[r2SCAN+rVV10 on rev-vdW-DF2 geometries] clean wurtzite ZnO(10-10), ordered monolayer of the phosphonic acid C2H7O3P (R-PO(OH)2 → RPO3H* + H*, R = ethyl, H* on a surface anion) (remark: not checked against measurements; a small difference, which magnifies errors; at one density or more, a proton has passed between the heads, so the equation gives their average form): ΔE per added molecule (2.98 → 3.98 molecules/nm², ΔE < 0 favorable) = -1.9 eV
[DD-RSH-CAM] hafnium(IV) silicate (HfSiO4) [No. 141], Ba_Si: most positive stable charge = 3 e, lowest charge state that is stable = -2 e